Simulation summary

nickeline (nickel arsenide) by PBEsol → ab-plane ρ × λ 8.465 10⁻¹⁶ Ω m², (ρλ)_c 7.621 10⁻¹⁶ Ω m²